SiH3NMe2 adsorbate on the bare Cu(100) surface, coverage 0.99 per nm², intact; rev-vdW-DF2; shortest bond from adsorbate H to surface Cu 1.62 Å